When orthorhombic CaZnIn4 [Cmcm, orthorhombic] is calculated with SOGGA (remark: doubtful), the density of states within about 0.4 eV of the Fermi level is 0.370 states/eV per atom.